Computed values

CaLa2AlO (P4/mmm) by r2SCAN -> average DOS within approximately ±0.2 eV of the Fermi level 0.486 states/eV per atom, direction-averaged Drude plasma frequency 3.072 eV, in-plane Drude plasma frequency 3.260 eV, c-axis Drude plasma frequency 2.657 eV, orientation-averaged ρλ product 23.20 10⁻¹⁶ Ω m², ρ_0λ within the basal plane 20.62 10⁻¹⁶ Ω m²
rhombohedral Hf2Ti2Ru (R-3m, #166) by PBEsol -> average DOS within approximately ±0.2 eV of the Fermi level 0.726 states/eV per atom, VRH shear modulus G 74.34 GPa, Hill-averaged Young's modulus 190.2 GPa, c11 241.0 GPa, c12 101.4 GPa, c13 88.59 GPa
HfRuNiSi2 (I-4m2) by r²SCAN+SOC -> average DOS within approximately ±0.2 eV of the Fermi level 0.425 states/eV per atom
CdLa3O (Pm-3m), +2% uniaxial strain along [110] by AM05 (remark: doubtful) -> average DOS within approximately ±0.2 eV of the Fermi level 0.672 states/eV per atom
cubic Ti2WNi (Fm-3m, #225), uniaxial [001] strain of +1.5%, laterally clamped by LDA -> average DOS within approximately ±0.2 eV of the Fermi level 0.494 states/eV per atom, mean Fermi speed 3.135 10⁵ m/s, strain energy per atom 2.965 meV/atom, uniaxial normal stress (compression negative) 4.648 GPa
L12 Cu3Al by LDA -> average DOS within approximately ±0.2 eV of the Fermi level 0.291 states/eV per atom, mean Fermi speed 10.64 10⁵ m/s
YSi2 (P6/mmm), +2.4% shear strain between [0001] and [1-100] by TPSS -> average DOS within approximately ±0.2 eV of the Fermi level 0.569 states/eV per atom, mean Fermi speed 7.166 10⁵ m/s
tetragonal TiZnIn2 (P4/mmm, #123) by HSE06 -> average DOS within approximately ±0.2 eV of the Fermi level 0.270 states/eV per atom, mean Fermi speed 7.180 10⁵ m/s
cubic Ba2ErPO6 (Fm-3m, #225) by PBEsol -> average DOS within approximately ±0.2 eV of the Fermi level 0.906 states/eV per atom, spin polarization P close to the Fermi level -100 %, maximum spin magnetic moment on a single atom 2.809 Bohr magnetons
orthorhombic Al4NAs3 (Amm2, #38) by mBEEF (remark: doubtful: the average over energy may be far from the value at the Fermi level itself, and can even change the other way) -> average DOS within approximately ±0.2 eV of the Fermi level 0.057 states/eV per atom
monoclinic PtPdSe4 (C2/m, #12), biaxially strained by -0.75% in the (100) plane by rVV10 -> average DOS within approximately ±0.2 eV of the Fermi level 0.372 states/eV per atom, strain energy per atom 1.111 meV/atom, mean in-plane stress σ_∥ (positive = tensile) -1.094 GPa
tetragonal MnPt8 (I4/mmm, #139) by r²SCAN+rVV10 -> average DOS within approximately ±0.2 eV of the Fermi level 0.930 states/eV per atom, spin polarization P close to the Fermi level 15.66 %, maximum spin magnetic moment on a single atom 4.098 Bohr magnetons
monoclinic Cu2Te2Se (C2/m, #12), at the lattice parameters of Ag2Te2Se by r2SCAN -> average DOS within approximately ±0.2 eV of the Fermi level 0.708 states/eV per atom
Au2Cu2SnSb (I4mm), +2% biaxial strain in the (001) plane by HSE06 -> average DOS within approximately ±0.2 eV of the Fermi level 0.235 states/eV per atom, mean in-plane stress σ_∥ (positive = tensile) 2.111 GPa
rhombohedral BaMgF2 (R-3m, #166) by PBEsol -> average DOS within approximately ±0.2 eV of the Fermi level 0.123 states/eV per atom, VRH shear modulus G 16.81 GPa, Hill-averaged Young's modulus 44.71 GPa, c11 67.18 GPa, c12 33.89 GPa, c13 31.50 GPa
hexagonal W3N (P6322, #182), at the lattice parameters of Ti3N by rev-vdW-DF2 -> average DOS within approximately ±0.2 eV of the Fermi level 0.550 states/eV per atom